First-principles data

HSE03+SOC gives V5Al3 (C2/m) an average DOS within approximately ±0.4 eV of the Fermi level of 0.589 states/eV per atom. OFR2 gives Au<sub>Ni</sub> in Ni<sub>4</sub>PtHf (F-43m) (substitution level 1/16) an average DOS within approximately ±0.4 eV of the Fermi level of 1.046 states/eV per atom. revTPSS gives Ni<sub>4</sub>RhTa (F-43m) an average DOS within approximately ±0.4 eV of the Fermi level of 1.109 states/eV per atom. LDA+SOC predicts that Mg<sub>Al</sub><sup>×</sup> (site 1 of 4) in Al<sub>8</sub>LaMg<sub>3</sub> (P3) (36-atom simulation cell) has an average DOS within approximately ±0.4 eV of the Fermi level of 0.440 states/eV per atom. EV93 gives Bi<sub>2</sub>Pd<sub>5</sub> (P-1) an average DOS within approximately ±0.4 eV of the Fermi level of 0.489 states/eV per atom. WC gives Ni<sub>4</sub>Co<sub>7</sub>Ru (P3m1) an average DOS within approximately ±0.4 eV of the Fermi level of 1.109 states/eV per atom, a spin polarization P close to the Fermi level of -45.32 % and a largest local spin magnetic moment μ<sub>spin</sub> of 1.732 Bohr magnetons. HSE12s predicts that V<sub>Ba</sub><sup>×</sup> in Cu<sub>2</sub>BaSb<sub>2</sub> (P4/nmm) (30-atom simulation cell) has an average DOS within approximately ±0.4 eV of the Fermi level of 0.335 states/eV per atom. r2SCAN meta-GGA gives PtCoBa<sub>2</sub>O<sub>6</sub> (I4/mmm) (remark: not the ground state; doubtful: the run may have ended in a false, metastable or unconverged electronic or spin state) an average DOS within approximately ±0.4 eV of the Fermi level of 0.445 states/eV per atom, a spin polarization P close to the Fermi level of -84.04 % and a largest local spin magnetic moment μ<sub>spin</sub> of 2.917 Bohr magnetons. r2SCAN meta-GGA predicts that Pb<sub>2</sub>Cd<sub>2</sub>P<sub>3</sub>Sb (C2) has an average DOS within approximately ±0.4 eV of the Fermi level of 0.080 states/eV per atom. HSE06 hybrid DFT gives V<sub>5</sub>P<sub>3</sub> (P6<sub>3</sub>/mcm) an average DOS within approximately ±0.4 eV of the Fermi level of 0.557 states/eV per atom. r2SCAN meta-GGA predicts that Sr<sub>Ba</sub><sup>×</sup> in Ag<sub>2</sub>SrBa<sub>2</sub> (P4/mbm) (30-atom simulation cell) has an average DOS within approximately ±0.4 eV of the Fermi level of 0.754 states/eV per atom. rVV10 gives Ga<sub>4</sub>V<sub>2</sub>Zr (I4/mmm) an average DOS within approximately ±0.4 eV of the Fermi level of 0.498 states/eV per atom. LAK predicts that Si<sub>Ge</sub><sup>×</sup> in GeSiC (P-3m1) (24-atom simulation cell) has an average DOS within approximately ±0.4 eV of the Fermi level of 0.059 states/eV per atom. GGA-PBEsol gives Gd<sub>La</sub> (8-fold site) in Bi<sub>3</sub>CuLa<sub>5</sub> (P6<sub>3</sub>/mcm) (substitution level 1/20) an average DOS within approximately ±0.4 eV of the Fermi level of 1.104 states/eV per atom, a spin polarization P close to the Fermi level of -5.70 %, a net spin magnetisation per cell of 7.365 Bohr magnetons and a largest local spin magnetic moment μ<sub>spin</sub> of 7.303 Bohr magnetons. HSE06 hybrid DFT predicts that SnAgBa (P4/nmm) has an average DOS within approximately ±0.4 eV of the Fermi level of 0.522 states/eV per atom. r2SCAN+SOC predicts that a neutral V vacancy in Ta2Nb3VC3 (P3m1) (36-atom cell) has an average DOS within approximately ±0.4 eV of the Fermi level of 0.426 states/eV per atom.